Simulation summary

Formula	Theory	Remark	Result
amorphous B63Al37 oxynitride with 24% N	r²SCAN+rVV10	a learned potential made the glass	mass density ρ<sub>m</sub> 2.457 g/cm^3; Young modulus 100 GPa; mean coordination of the cations 3.58; mean nearest-neighbour bond distance 1.605 angstrom; energy of formation ΔE<sub>f</sub> -2.31 eV/atom
a-SiO<sub>2</sub>-Y<sub>2</sub>O<sub>3</sub>-P<sub>2</sub>O<sub>5</sub> (24.5 mol% Y<sub>2</sub>O<sub>3</sub> and 7.9 mol% P<sub>2</sub>O<sub>5</sub>, balance SiO<sub>2</sub>)	r²SCAN+rVV10	a learned potential made the glass	mass density ρ<sub>m</sub> 3.498 g/cm^3; Young modulus 83.6 GPa; mean coordination of the cations 4.96; mean nearest-neighbour bond distance 1.962 angstrom; energy of formation ΔE<sub>f</sub> -3.24 eV/atom
a-In<sub>0.61</sub>Zn<sub>0.28</sub>Sn<sub>0.11</sub>O<sub>1.415</sub>	DFT-r2SCAN	a learned potential made the glass	low-frequency dielectric constant 15.7
a-SiO<sub>2</sub>-La<sub>2</sub>O<sub>3</sub>-TiO<sub>2</sub> (20.5 mol% La<sub>2</sub>O<sub>3</sub> and 19.3 mol% TiO<sub>2</sub>, balance SiO<sub>2</sub>)	r²SCAN with HSE06's shift	a learned potential made the glass	calculated Tauc gap energy E<sub>T</sub> 4.52 eV; refractive index at a wavelength of 633 nm 1.820
Co<sub>63</sub>B<sub>19</sub>P<sub>18</sub> metallic glass	DFT-r2SCAN	a learned potential made the glass	mass density ρ<sub>m</sub> 7.550 g/cm^3; mean coordination number 11.2; mean nearest-neighbour bond distance 2.365 angstrom; energy of formation ΔE<sub>f</sub> -0.141 eV/atom
a-Te<sub>87</sub>S<sub>8</sub>Sb<sub>5</sub>	r²SCAN with HSE06's shift	a learned potential made the glass	refractive index at a wavelength of 1550 nm 5.173
a-In<sub>2</sub>O<sub>3</sub>-SnO<sub>2</sub>-Al<sub>2</sub>O<sub>3</sub> (29.9 mol% In<sub>2</sub>O<sub>3</sub> and 16.1 mol% Al<sub>2</sub>O<sub>3</sub>, balance SnO<sub>2</sub>)	r²SCAN+rVV10	a learned potential made the glass	mass density ρ<sub>m</sub> 6.044 g/cm^3; Young modulus 123 GPa; mean coordination of the cations 5.50; mean nearest-neighbour bond distance 2.057 angstrom; energy of formation ΔE<sub>f</sub> -2.05 eV/atom
a-SiO<sub>2</sub>-SrO-BaO (35 mol% SrO and 7 mol% BaO, balance SiO<sub>2</sub>)	DFT-r2SCAN	a learned potential made the glass	low-frequency dielectric constant 7.72
a-Al<sub>2</sub>O<sub>3</sub>-B<sub>2</sub>O<sub>3</sub>-SiO<sub>2</sub> (29.4 mol% Al<sub>2</sub>O<sub>3</sub> and 29.4 mol% B<sub>2</sub>O<sub>3</sub>, balance SiO<sub>2</sub>)	r²SCAN+rVV10	a learned potential made the glass	mass density ρ<sub>m</sub> 2.352 g/cm^3; Young modulus 59.1 GPa; mean coordination of the cations 3.72; mean nearest-neighbour bond distance 1.612 angstrom; energy of formation ΔE<sub>f</sub> -2.85 eV/atom
a-Si<sub>52</sub>N<sub>38</sub>O<sub>10</sub> (density 2.454 g/cm³)	r²SCAN with HSE06's shift	a learned potential made the glass; this method failed a lab check: refractive index	refractive index at a wavelength of 633 nm 2.523
a-Hf<sub>0.6</sub>Si<sub>0.32</sub>Ti<sub>0.08</sub>O<sub>2</sub>	DFT-r2SCAN	a learned potential made the glass	low-frequency dielectric constant 12.6
a-SnO<sub>2</sub>-Al<sub>2</sub>O<sub>3</sub>-In<sub>2</sub>O<sub>3</sub> (14.6 mol% Al<sub>2</sub>O<sub>3</sub> and 12 mol% In<sub>2</sub>O<sub>3</sub>, balance SnO<sub>2</sub>)	r²SCAN with HSE06's shift	a learned potential made the glass	refractive index at a wavelength of 633 nm 2.014
a-ZrO<sub>2</sub>-HfO<sub>2</sub>-Y<sub>2</sub>O<sub>3</sub>-TiO<sub>2</sub> (17.3 mol% HfO<sub>2</sub>, 8.1 mol% Y<sub>2</sub>O<sub>3</sub> and 5.4 mol% TiO<sub>2</sub>, balance ZrO<sub>2</sub>)	DFT-r2SCAN	a learned potential made the glass	low-frequency dielectric constant 22.2
a-HfO<sub>2</sub>-Al<sub>2</sub>O<sub>3</sub> (30.7 mol% Al<sub>2</sub>O<sub>3</sub>, balance HfO<sub>2</sub>)	r²SCAN with HSE06's shift	a learned potential made the glass	calculated Tauc gap energy E<sub>T</sub> 5.82 eV; refractive index at a wavelength of 633 nm 1.919
amorphous Si79Ba21 oxynitride with 64% N	r²SCAN+rVV10	a learned potential made the glass	mass density ρ<sub>m</sub> 3.530 g/cm^3; Young modulus 107 GPa; mean coordination of the cations 4.74; mean nearest-neighbour bond distance 2.119 angstrom; energy of formation ΔE<sub>f</sub> -1.80 eV/atom
amorphous MgO-doped HfO<sub>2</sub> (24 mol% MgO)	r²SCAN with HSE06's shift	a learned potential made the glass	calculated Tauc gap energy E<sub>T</sub> 5.64 eV; refractive index at a wavelength of 633 nm 2.016
amorphous Mo57N38Pt5	DFT-r2SCAN	a learned potential made the glass	mass density ρ<sub>m</sub> 9.295 g/cm^3; mean coordination number 9.13; mean nearest-neighbour bond distance 2.572 angstrom; energy of formation ΔE<sub>f</sub> -0.207 eV/atom
amorphous Al<sub>2</sub>O<sub>3</sub>/Sc<sub>2</sub>O<sub>3</sub>-doped HfO<sub>2</sub> (14.5 mol% Al<sub>2</sub>O<sub>3</sub> and 6 mol% Sc<sub>2</sub>O<sub>3</sub>)	r²SCAN with HSE06's shift	a learned potential made the glass	calculated Tauc gap energy E<sub>T</sub> 5.61 eV; refractive index at a wavelength of 633 nm 2.012
a-Al<sub>0.73</sub>La<sub>0.19</sub>Si<sub>0.08</sub>O<sub>x</sub>N<sub>y</sub> (N/(N+O) = 0.5)	r²SCAN+rVV10	a learned potential made the glass	mass density ρ<sub>m</sub> 3.991 g/cm^3; Young modulus 153 GPa; mean coordination of the cations 4.63; mean nearest-neighbour bond distance 2.046 angstrom; energy of formation ΔE<sub>f</sub> -2.31 eV/atom
a-HfO<sub>2</sub>-Sc<sub>2</sub>O<sub>3</sub> (33.3 mol% Sc<sub>2</sub>O<sub>3</sub>, balance HfO<sub>2</sub>)	r²SCAN+rVV10	a learned potential made the glass	mass density ρ<sub>m</sub> 6.921 g/cm^3; Young modulus 140 GPa; mean coordination of the cations 6.10; mean nearest-neighbour bond distance 2.107 angstrom; energy of formation ΔE<sub>f</sub> -3.78 eV/atom
amorphous Al59Si16Ba14Y11 oxide	DFT-r2SCAN	a learned potential made the glass	low-frequency dielectric constant 9.61
amorphous La51Nb49 oxide	DFT-r2SCAN	a learned potential made the glass	low-frequency dielectric constant 24.1
amorphous Fe76Co13Nb11	DFT-r2SCAN	a learned potential made the glass	mass density ρ<sub>m</sub> 7.987 g/cm^3; mean coordination number 12.7; mean nearest-neighbour bond distance 2.628 angstrom; energy of formation ΔE<sub>f</sub> 0.116 eV/atom
a-Ta<sub>2</sub>O<sub>5</sub>-HfO<sub>2</sub>-Sc<sub>2</sub>O<sub>3</sub> (36.1 mol% HfO<sub>2</sub> and 8.2 mol% Sc<sub>2</sub>O<sub>3</sub>, balance Ta<sub>2</sub>O<sub>5</sub>)	DFT-r2SCAN	a learned potential made the glass	low-frequency dielectric constant 20.3